Task: estimate the LAK on r2SCAN geometries result for an O atom (bonded to 3 In; 3.35 Å from the defect) at interstitial H (charge -1; as a hydroxyl; nearest metals Ga at 2.3 Å, Ga at 2.8 Å, In at 3.3 Å, In at 3.3 Å and In at 3.6 Å) in a-InGaZnO4 cooled at a rate of 270 × 10¹² K/s (remark: such values missed their lab check; a learned potential made the glass; metals trap two of the electrons, and in HSE06 such forms are almost never as stable as charge +1).
Answer: quadrupole coupling C_Q of ¹⁷O 4.12 MHz